DFT results

ordered Rb0.5K0.5CO (Cmcm, orthorhombic), ε_[010] = -1.5%, uniaxial / HSE06 / calculated band gap: 3.47 eV
KBaMo6Te6 (P-6, hexagonal) / PBEsol / calculated band gap: 0.00 eV
KF5 (I41/amd, tetragonal) / optB88-vdW / calculated band gap: 0.99 eV
Ba3SnO5 (P-43m), on the lattice of Ba3GeO5 / evGW0@r2SCAN / calculated band gap: 2.95 eV
SnPtSSe3 (Pm, monoclinic) / r2SCAN+D3(BJ) / calculated band gap: 0.65 eV
ordered Sc0.25Al0.5Ga0.25N (Cmmm, orthorhombic) / PBEsol / calculated band gap: 2.07 eV
ordered MnSi0.5Ge0.5 (P21, monoclinic), (001) plane strained biaxially by +0.8% / HSE06 / calculated band gap: 0.00 eV
CsCdCoH6 (P312, trigonal) / HSE06 / calculated band gap: 3.48 eV